Calculations on Zn₄Mg₂Sb₃As (Cm, #8) with PBEsol yield a mean interatomic distance between arsenic and its 7 nearest neighbouring atoms of 2.690 angstrom and a mean interatomic distance between antimony and its 7 nearest neighbouring atoms of 2.828 angstrom.